First-principles data

an antiparallel bilayer of CdI2-type PbCl2 on InSe in AbbA AcB stacking, sites lettered from the bottom, anions in capitals, strained to a common lattice; DFT-LDA (remark: not checked against measurements); energy relative to AbbA BaC stacking: 64.43 meV per unit cell; interlayer spacing between the facing atomic planes: 3.590 Å; electrostatic potential step (vacuum above minus below): 23.9 mV
AbbA CbA-stacked antiparallel heterobilayer of ZrSe2 on GaSe, anion positions in capital letters, lowest plane first, strained to remove the lattice mismatch; optB86b-vdW (remark: not checked against measurements; sensitive to the choice of valence shells); energy relative to AbbA BaC stacking: -22.31 meV per unit cell; interlayer spacing between the facing atomic planes: 3.043 Å
an antiparallel bilayer of CdI2-type CaCl2 on InSe in AbbA CbA stacking, sites lettered from the bottom, anions in capitals, strained to a common lattice; rev-vdW-DF2 (remark: not checked against measurements; sensitive to the choice of valence shells); energy relative to AbbA BaC stacking: 3.77 meV per unit cell; interlayer spacing between the facing atomic planes: 3.047 Å